Calculated properties

| compound | space group | case | method | remark | result |
|---|---|---|---|---|---|
| Ag$_2$CuSbSe$_4$ | I-4 | - | PET-MAD-S 1.6 (machine-learned potential) | - | lowest optical phonon at the zone centre (negative if imaginary) 15.08 cm⁻¹ |
| Cs$_2$AuF | Cmcm | - | PET-MAD-S 1.6 (machine-learned potential) | - | formation energy -1.6 eV per atom |
| stannite CZGS | - | - | HSE06 hybrid DFT | - | formation energy -0.6 eV per atom |
| Hf$_3$Zr$_3$As$_3$P$_2$N | Cm | - | HSE06 hybrid DFT | - | density of states within about 0.4 eV of the Fermi level 0.131 states/eV per atom; energy of mixing from HfZrAsP and HfZrAsN in the R3m structure 45.37 meV/atom |
| W$_3$Fe | Fm-3m | - | HSE06 hybrid DFT | not the ground state | magnetic moment 0.6 μB per atom |
| barium molybdate | Cmcm | - | G0W0+BSE | - | binding energy of the lowest direct exciton 2.160 eV; energy of the lowest bright exciton 4.647 eV; refractive index at 589 nm with excitons 1.807 |
| RuCoAl | Cmcm | -1.6% biaxial strain in the (001) plane | PET-OMat-S (machine-learned potential) | - | energy relative to the unstrained cell 7.938 meV/atom; mean in-plane stress, positive in tension -6.292 GPa |
| SrCaCl$_2$Br$_2$ | P-1 | - | r2SCAN meta-GGA | without LO-TO splitting | highest zone-center phonon 221 cm⁻¹ |
| magnesium tin nitride | I-42d | - | PET-OMat-S (machine-learned potential) | without LO-TO splitting | highest zone-center phonon 617 cm⁻¹ |
| Cr2P2O7 | C2/m | - | HSE06 hybrid DFT | not the ground state | largest spin moment on one atom 3.327 μB |
| K2Pb2O3 | I213 | - | r2SCAN+rVV10 | - | formation energy -1.5 eV per atom |
| RbMgAs$_3$O$_6$ | R3 | - | GGA-PBEsol | - | electron effective mass 0.95 electron masses |
| LiCu$_3$ | Pmm2 | - | HISS | doubtful | mean Fermi velocity 10.66 10⁵ m/s |
| Ta$_2$HfVN$_4$ | P4mm | - | r2SCAN meta-GGA | - | volume 11 Å³ per atom |
| La$_2$YO$_3$ | P-3m1 | under biaxial strain of -2.4% in the (0001) plane | HSE06 hybrid DFT | without LO-TO splitting | highest zone-center phonon 407 cm⁻¹ |
| Rb2BaSn2Te4 | C2/m | - | MACE-MPA-0 (machine-learned potential) | without LO-TO splitting | highest zone-center phonon 157 cm⁻¹ |
| LiSnP | R-3m | - | r2SCAN meta-GGA | - | volume 21 Å³ per atom |
| Pt3SeS3Te2 | P3m1 | -2.4% biaxial strain in the (0001) plane | HSE06+D3(BJ) | doubtful: it relaxed to a cell whose proportions differ from the given one's by over 8% | volume 19 Å³ per atom |
| Ti$_6$GeSi | P-6m2 | - | WC | doubtful: it includes the strain energy of another functional's geometry | formation energy -0.5 eV per atom |
| Mg3Sc2Au2Zn | P-4m2 | - | BLYP | - | density of states within about 0.2 eV of the Fermi level 0.524 states/eV per atom |
| TiTaNb$_2$ | F-43m | - | DFT-LDA | - | density of states within about 0.2 eV of the Fermi level 1.719 states/eV per atom; mean Fermi velocity 4.285 10⁵ m/s |
| CdAgCl3 | P-31m | - | GGA-PBEsol | - | lowest optical phonon at the zone centre (negative if imaginary) 31.75 cm⁻¹; mean electronic relative permittivity 4.016; long-wavelength refractive index (mean over directions) 2.004; birefringence (extraordinary less ordinary index) -0.144 |
| Hg$_3$S$_2$Te | P3m1 | - | PET-OMat-S+D3(BJ) (machine-learned potential) | - | volume 29 Å³ per atom |
| GaAlBAs$_3$ | P3m1 | - | WC | - | volume 20 Å³ per atom |